First-principles data

LAK on r²SCAN geometries predicts that a Ga atom (bonded to 4 O; 3.18 Å from the defect) at interstitial H (charge -1; as H on metal; nearest metals Ga at 1.5 Å, Ga at 2.5 Å, In at 2.5 Å, Ga at 3.0 Å and Ga at 3.2 Å) in amorphous indium gallium oxide with an atomic In:Ga ratio of 1:5 (remark: such values missed their lab check; a learned potential made the glass; usually not the lowest form at this charge; includes a lasting rearrangement of the glass; the sign means little, as η is near 1) has a quadrupole coupling C_Q of ⁷¹Ga of 13.1 MHz.

PBEsol on rescaled r²SCAN geometries predicts that a free-standing 1.05 nm thick (110) film of RhAl (Pm-3m) (5 atomic layers, with 8 F atoms/nm² adsorbed in an ordered layer on the top face) (remark: this method missed its lab check on elements' work functions) has a work function (mean of the top and bottom faces) of 5.03 eV.

B2GP-PLYP-D3(BJ)//ωB97X-D3(BJ) gives the gas-phase ion-pair formation e⁻ + MoCl3(OEt) → MoCl2(OEt)⁺ + Cl⁻ + e⁻ (remark: not checked against measurements) a thermochemical threshold energy at 0 K of 7.67 eV.

HSE06 on r²SCAN geometries predicts that an O atom (bonded to 1 In and 3 Zn; 3.05 Å from the defect) (the lower in coupling of 2 such) at an O vacancy (charge 0; the missing O was bonded to 1 In and 3 Zn; nearest metals Zn at 1.4 Å, Zn at 1.8 Å, In at 2.0 Å, Zn at 2.5 Å and Zn at 3.1 Å) in amorphous indium zinc oxide with an atomic In:Zn ratio of 1:3 (remark: such values missed their lab check; a learned potential made the glass; the structure isn't a minimum in HSE06) has a quadrupole coupling C_Q of ¹⁷O of -1.97 MHz.

RPBE//r²SCAN+rVV10 predicts that the reaction O-SiH2(NHtBu)* + H → O-SiH2* + tBuNH2 (ligand's removal by a hydrogen atom; following O-H* + SiH2(NHtBu)2 → O-SiH2(NHtBu)* + tBuNH2; the grafted Si is bonded to one O of the surface) on α-cristobalite SiO2(101) with 4.9 single silanols per nm² (1.63 nm² cell) (remark: not checked against measurements; the saddle covers only part of the step) has an activation barrier (from the adsorbed state) of 0.05 eV, a transition-state energy (relative to the separated reactants) of 0.14 eV, a reverse barrier (from the adsorbed products) of -0.03 eV and an overall barrier (largest rise from any state to a later one, desorption included) of 0.17 eV.

DFT (r2SCAN) gives wz-AlN with a cation-site B concentration of 8.33% ((0001) thin film, in-plane biaxial strain -1%, one Al44B4N48 quasirandom supercell, homogeneous ferroelectric switching along the path through the planar h-BN-like configuration) a spontaneous polarization (half the charge switched along c) of 143.2 μC/cm².

optB88-vdW//rev-vdW-DF2 predicts that CH2NH2(a) → CHNH2(a) + H(a) on the Mo(110) facet (remark: the same calculation in rev-vdW-DF2 missed its lab check) has an activation barrier from the adsorbed reactant of 0.65 eV.

r²SCAN+rVV10 gives a free-standing (110) film of 8 cation layers cut from monoclinic (P21/c) ZrO2 (at -3% biaxial strain, bare) (remark: the same calculation in HSE06 missed its lab check; the k-mesh can miss a band edge) an ionisation energy (from the bulk band edge, mean of both faces) of 6.31 eV.